Simulation summary

Within DFT (r2SCAN), Hg2Zn3S2Te3 [R3m] (biaxial ε∥ = +0.5%, (10-10) plane) is found to have a lowest zone-centre optic mode frequency (negative when imaginary) of 18.92 1/cm. Ni2Co3Pd [P-6m2] was studied in EAM (force field) (remark: without LO-TO splitting), where its highest phonon wavenumber at q = 0 (without LO–TO splitting) equals 305 1/cm.